When a C atom (in CH3In; bonded to 3 H and In) of reacted InMe3 (split into CH3In (on Mo) and 2 × CH3 (on Mo)) on 0.5 ML O(3-fold hollow)/Mo(110)-(2×1) (adsorbate coverage of 0.89 per nm²) is calculated with r2SCAN ΔSCF on r2SCAN+rVV10 geometries (remark: its lab check passed, but had no case like this; other products may be lower), the core-level C 1s binding energy (from the Fermi level, calibrated to one measured line) is 284.05 eV.
We ran LAK on r2SCAN geometries on an O atom (bonded to 2 Ga and 2 Zn at 1.86 to 2.15 Å) in amorphous Ga-Zn-O with Ga:Zn = 1:2 (no defects, quench #2) (remark: such values missed their lab check; a learned potential made the glass) and found that its quadrupole coupling C_Q of ¹⁷O is 3.33 MHz.
When MoCl4 adspecies on the Si termination of tetragonal MoSi2(112) is calculated with optB88-vdW//rev-vdW-DF2 (remark: the same calculation in rev-vdW-DF2 missed its lab check), the adsorption energy (negative if bound) is -2.69 eV and the formation energy (against Mo(s), HCl(g) and H2(g)) is -3.49 eV.
When the reaction Zr(acac)2* + F* + Sn(acac)2(g) → Zr(acac)3* + SnF(acac)(g) at a top Zr atom (originally bonded to 6 F) on ZrF4(-111) in the β phase (cell area 1.80 nm²) is calculated with HSE06-D3(BJ)//r2SCAN+rVV10 (remark: not checked against measurements), the reaction energy of the ligand's uptake is -0.17 eV.